Calculated properties

[PBEsol ΔSCF on r2SCAN geometries] stack of HfO2 (monoclinic, (010) orientation) between TiN(001) electrodes with its oxygen content raised by 7.5 atoms/nm², Hf atom (bonded to 1 F at 2.02 Å and 5 O at 2.02 to 2.19 Å; bonded to the added F; 3.1 Å into the monoclinic HfO2(010) from the electrode's outer plane) at F on O's site (1.6 Å into the monoclinic HfO2(010) from the electrode's outer plane) in a stack (remark: atoms' shifts narrowly missed their lab check; one small model of the interface; the oxide's binding energies are probably too high): Hf 4f binding-energy shift from gaseous HfF4 (Fermi-level reference for the solid, vacuum-level reference for the gas) = -8.53 eV